formula, space group, method, average Ni-site bond length (8 nearest neighbors) [Å]
Ta8Nb2Ni, "C2/m, No. 12", r²SCAN, 2.771
NiPd3Au2Sn8, "Pm, No. 6", r²SCAN, 2.687